First-principles data

crystal & symmetry & method & average of the 12 shortest interatomic distances from the V site [angstrom] \\
\hline
NbVIr10 & C2/m & r2SCAN meta-GGA & 2.700 \\